Computed values

crystal & symmetry & case & method & remark & result \\
\hline
Sc$_{4}$ZrTaCo$_{6}$ & I4/mmm, no. 139 & - & DFT-PBEsol & - & bulk modulus 137 GPa \\
Al2GeTe & I-42d & (110) surface, 14.8 Å film & DFT (r2SCAN) & - & ionization energy 5.04 eV \\
Co$_{3}$Cu$_{5}$ & P2/m, no. 10 & - & EAM (force field) & - & volume 11.6 Å³/atom \\
TiNiAl$_{2}$ & - & slab model of the (001) surface, ~12 Å thick, indexed on the ordered crystal's axes, outermost Al replaced by Ge & DFT (LDA) & - & work function 4.72 eV \\
CaRuCoSi2 & I-4m2 & (100) surface, 12.0 Å film & MS-B86bl & - & density of states within about 0.2 eV of the Fermi level 0.559 states/eV per atom \\
CdSn$_{3}$Se$_{4}$ & P4/mmm, no. 123 & (110) facet, 8.8-Å-thick slab & hybrid DFT (HSE06) & - & calculated band gap 0.26 eV \\
keatite (silica) & - & Al$_{Si}$ defect (site 1 of 2), substitution level 1/12 & AM05 & doubtful: it includes the strain energy of another functional's geometry & substitution energy 2.21 eV \\
RbCdBiBrCl5 & P1 & - & DFT (r2SCAN) & - & energy of mixing from RbCdBiBr6 and RbCdBiCl6 in the P312 structure -0.433 meV/atom \\
Ag$_{3}$Cu$_{4}$ & I4/mmm, no. 139 & - & DFT (r2SCAN) & - & formation energy 0.06 eV/atom \\
Rb$_{2}$NiCl$_{5}$ & I4mm, no. 107 & (100) facet, 7.0-Å-thick slab & hybrid DFT (HSE06) & - & surface energy 0.11 J/m2 \\
LaRhGe & I4$_{1}$md, no. 109 & (110) facet, 7.6-Å-thick slab & DFT (r2SCAN) & - & mean distance to the nearest neighbour 2.575 Å; distance between the film's outermost nuclei 6.087 Å; shortest distance between two atoms 2.384 Å \\
Ta6SbAs8P3 & P1 & close pair & DFT (r2SCAN) & doubtful: the reference from which the result counts may be unsound & interaction energy of the pair (negative for attraction) -0.051 eV \\
PbGeN6Br2 & Pm & - & DFT (LDA) & doubtful: it includes the strain energy of another functional's geometry & formation energy -0.12 eV/atom \\
VCdI$_{4}$ & C2/m, no. 12 & 2D slab, 2 ML & rVV10 & - & net magnetic moment 0.50 μB/atom \\
Sc3Hf3MnTe2 & P-62m & - & rVV10 & - & bulk modulus 85 GPa \\
Cd$_{4}$HgZnS$_{6}$ & P3m1, no. 156 & Cd$_{i}^{×}$ defect, calculated in a cell of 36 atoms & DFT (r2SCAN) & - & largest shift of a host atom 1.551 Å \\